First-principles data

AgMg2InTe4 in I-42m was studied in AMSET without the carriers' screening of phonons (r2SCAN's bands fitted to HSE06's, with spin-orbit coupling), where its mobility of electrons at 600 K by AMSET equals 127 cm²/(V s), its peak power factor with electrons at 600 K by AMSET equals 4.9 μW/(cm K²), its Seebeck coefficient with 10¹⁹ electrons per cm³ at 600 K by AMSET equals -182 μV/K, its peak figure of merit with electrons at 600 K for an assumed lattice equals 0.23, its mobility of electrons at 600 K by AMSET along the second-best axis equals 132 cm²/(V s) and its rate at which polar phonons scatter electrons in the pure crystal at 600 K equals 67.7 per ps.
LiAgGa2S4 in I-4 was studied in AMSET without the carriers' screening of phonons (r2SCAN's bands fitted to HSE06's, with spin-orbit coupling), where its mobility of electrons at 600 K by AMSET equals 56 cm²/(V s), its peak power factor with electrons at 600 K by AMSET equals 3.5 μW/(cm K²), its Seebeck coefficient with 10¹⁹ electrons per cm³ at 600 K by AMSET equals -215 μV/K, its peak figure of merit with electrons at 600 K for an assumed lattice equals 0.18, its mobility of electrons at 600 K by AMSET along the second-best axis equals 56 cm²/(V s) and its rate at which polar phonons scatter electrons in the pure crystal at 600 K equals 103.6 per ps.
Within AMSET without the carriers' screening of phonons (r2SCAN's bands fitted to HSE06's, with spin-orbit coupling), AgMg2AlS4 in I-42m is found to have a mobility of electrons at 600 K by AMSET of 53 cm²/(V s), a peak power factor with electrons at 600 K by AMSET of 3.3 μW/(cm K²), a Seebeck coefficient with 10¹⁹ electrons per cm³ at 600 K by AMSET of -214 μV/K, a peak figure of merit with electrons at 600 K for an assumed lattice of 0.17, a mobility of electrons at 600 K by AMSET along the second-best axis of 53 cm²/(V s) and a rate at which polar phonons scatter electrons in the pure crystal at 600 K of 111.6 per ps.
ZnIn2SnP4 in I-42m was studied in AMSET without the carriers' screening of phonons (r2SCAN's bands fitted to HSE06's, with spin-orbit coupling), where its mobility of electrons at 600 K by AMSET equals 621 cm²/(V s), its peak power factor with electrons at 600 K by AMSET equals 10.1 μW/(cm K²), its Seebeck coefficient with 10¹⁹ electrons per cm³ at 600 K by AMSET equals -142 μV/K, its peak figure of merit with electrons at 600 K for an assumed lattice equals 0.43, its mobility of electrons at 600 K by AMSET along the second-best axis equals 621 cm²/(V s) and its rate at which polar phonons scatter electrons in the pure crystal at 600 K equals 20.9 per ps.
hexagonal Y2O2S in P-3m1 was studied in AMSET without the carriers' screening of phonons (r2SCAN's bands fitted to HSE06's, with spin-orbit coupling), where its mobility of electrons at 600 K by AMSET equals 10 cm²/(V s), its peak power factor with electrons at 600 K by AMSET equals 4.8 μW/(cm K²), its Seebeck coefficient with 10¹⁹ electrons per cm³ at 600 K by AMSET equals -361 μV/K, its peak figure of merit with electrons at 600 K for an assumed lattice equals 0.23, its mobility of electrons at 600 K by AMSET along the second-best axis equals 11 cm²/(V s) and its rate at which polar phonons scatter electrons in the pure crystal at 600 K equals 245.1 per ps.
Within AMSET without the carriers' screening of phonons (r2SCAN's bands fitted to HSE06's, with spin-orbit coupling), CaZn2P2 in P-3m1 is found to have a mobility of electrons at 600 K by AMSET of 48 cm²/(V s), a peak power factor with electrons at 600 K by AMSET of 29.3 μW/(cm K²), a Seebeck coefficient with 10¹⁹ electrons per cm³ at 600 K by AMSET of -395 μV/K, a peak figure of merit with electrons at 600 K for an assumed lattice of 0.94, a mobility of electrons at 600 K by AMSET along the second-best axis of 67 cm²/(V s) and a rate at which polar phonons scatter electrons in the pure crystal at 600 K of 96.5 per ps.
Within AMSET without the carriers' screening of phonons (r2SCAN's bands fitted to HSE06's, with spin-orbit coupling), Sc3InSe6 in R3 is found to have a mobility of electrons at 600 K by AMSET of 6 cm²/(V s), a peak power factor with electrons at 600 K by AMSET of 11.0 μW/(cm K²), a Seebeck coefficient with 10¹⁹ electrons per cm³ at 600 K by AMSET of -491 μV/K, a peak figure of merit with electrons at 600 K for an assumed lattice of 0.53, a mobility of electrons at 600 K by AMSET along the second-best axis of 8 cm²/(V s) and a rate at which polar phonons scatter electrons in the pure crystal at 600 K of 283.9 per ps.
BiAuSe in Pca21 was studied in AMSET without the carriers' screening of phonons (r2SCAN's bands fitted to HSE06's, with spin-orbit coupling), where its mobility of electrons at 600 K by AMSET equals 227 cm²/(V s), its peak power factor with electrons at 600 K by AMSET equals 32.2 μW/(cm K²), its Seebeck coefficient with 10¹⁹ electrons per cm³ at 600 K by AMSET equals -280 μV/K, its peak figure of merit with electrons at 600 K for an assumed lattice equals 1.09, its mobility of electrons at 600 K by AMSET along the second-best axis equals 177 cm²/(V s) and its rate at which polar phonons scatter electrons in the pure crystal at 600 K equals 22.5 per ps.